[WO2(C6H4O2)(OH)(H2O)]- in aqueous media, distorted octahedral, singlet, ligand bound by 2 phenolic O; ligand, in any protonation state: catecholate by B3LYP-D4/C-PCM with no outer waters -> shortest bond length from W to the ligand's phenolic O 2.000 Å, longest bond length from W to the ligand's phenolic O 2.098 Å, shortest bond length from W to oxo 1.746 Å, longest bond length from W to oxo 1.756 Å, length of the W–O(H) bond 1.938 angstrom, d(W–OH2) 2.502 angstrom